Calculated properties

Calculations on Ga₂W₃ (space group P4/mbm) with r2SCAN yield a calculated energy gap of 0.00 eV.

With r2SCAN+U+rVV10, we obtain for ScCuBa₂O₄ (space group P4/mmm) a magnetization M of 0.00 μB per atom.

Calculations on a LiScC₂N₄(010) slab (space group Pbcn) with r2SCAN+rVV10 yield a surface energy σ of 0.84 J m-2.

Calculations on NiY₅S₄ (space group I4/m) with r2SCAN yield a bulk elastic modulus of 85 GPa.

With r2SCAN, we obtain for SnRhLu (space group P6̄2m) a ρ of 10.97 g cm⁻³, a formation energy with respect to competing phases of -49 meV per atom, a cohesive energy (E_coh) of 5.27 eV/atom and a total density of states (TDOS) at EF of 0.53 per eV per atom.

With HSE06, we obtain for ordered Mg₀.₅Cd₀.₅Te₀.₇₅Se₀.₂₅ (space group Cm) a calculated energy gap of 2.08 eV.

Calculations on BeMgTe₂ (space group I4̄2d) with HSE06+D3 yield a calculated energy gap of 2.69 eV.

Calculations on Ir₂Y₆O (space group C2/m) with r2SCAN yield a ρ of 7.28 g cm⁻³, a formation energy with respect to competing phases of 69 meV per atom, a cohesive energy (E_coh) of 5.83 eV/atom and a total density of states (TDOS) at EF of 0.68 per eV per atom.

With r2SCAN, we obtain for ZnY₂Si₃ (space group Fddd) an average energy of a set of vacancies of 0.63 eV.

Calculations on Sc₂CaO (space group R3̄m) with r2SCAN yield a bulk elastic modulus of 62 GPa.

Calculations on CuNa₃Cl₄ (space group Pmn2₁) with derived from HSE06, and from the study of self-trapping (r2SCAN, with the carrier's self-interaction removed), with any spin-orbit correction yield a calculated bandgap with any SOC correction, minus the depth of the hole polaron level of 2.47 eV.

Calculations on In₂ZnCu₂S₅ (space group Cm) with DD-r2SCANH with spin-orbit coupling yield an excess of the smallest direct bandgap over the fundamental bandgap at the DD-r2SCANH level of 0.00 eV.

Calculations on Ir₂RbSb₂ (space group I4/mmm) with r2SCAN+rVV10 yield a bulk elastic modulus of 50 GPa.

Calculations on Li2SrBi2 (space group P4/nmm) with r2SCAN+rVV10 yield a minimum swap energy ΔE_swap over pairs of unlike atoms of 1.08 eV.

Calculations on Hg12Cd11NiO24 (space group C2/m) with HSE06 yield a calculated energy gap of 1.79 eV.

Calculations on Mn3Co4Ge (space group P4/mmm) with r2SCAN yield a volume of 11.5 A^3/atom.

Calculations on MoBi₆O₁₂ (space group P1) with HSE06 yield a calculated direct band gap of 3.04 eV, a calculated band gap in the presence of spin-orbit coupling of 2.52 eV, a ρ of 7.48 g cm⁻³ and a formation energy with respect to competing phases of 51 meV per atom.

Calculations on Co₂KSe₃ (space group P2₁/m) with r2SCAN yield an E_f of -0.58 eV/atom.

Calculations on CdC₄HO₄N₃·2H₂O (space group P2₁/c) with r2SCAN+rVV10 yield a ρ of 2.61 g cm⁻³, a formation energy with respect to competing phases of 127 meV per atom and a cohesive energy (E_coh) of 4.76 eV/atom.

Calculations on an ordered Hf₀.₅Zr₂.₅Si₂(310) slab (space group P4/m) with r2SCAN yield a surface energy σ of 2.17 J m-2.

With r2SCAN, we obtain for GaCo₅Y₅ (space group Cmcm) a ρ of 6.16 g cm⁻³, a formation energy with respect to competing phases of 51 meV per atom, a cohesive energy (E_coh) of 4.47 eV/atom and a total density of states (TDOS) at EF of 0.61 per eV per atom.

Calculations on the (11-20) surface of rhombohedral LaAlO3 (space group R-3c) with r2SCAN+rVV10 yield a surface energy σ of 1.78 J m-2.

Calculations on IrMn₃Ta₂ (space group R3̄m) with r2SCAN, by a search for non-collinear orders yield a net magnetic moment (non-collinear calculation) of 0.00 μB per formula unit.

Calculations on Ca2Au4Zn3 (space group Cmce) with r2SCAN yield a ρ of 10.16 g cm⁻³, a formation energy with respect to competing phases of 6 meV per atom, a cohesive energy (E_coh) of 3.04 eV/atom and a total density of states (TDOS) at EF of 0.31 per eV per atom.